Simulation summary

Formula & Space group & Method & Mixing energy relative to GaAlN2 and InAlN2 in the Pmn21 structure [meV/atom] \\
\hline
InGaAl2N4 & Pm & LAK & 23.86 \\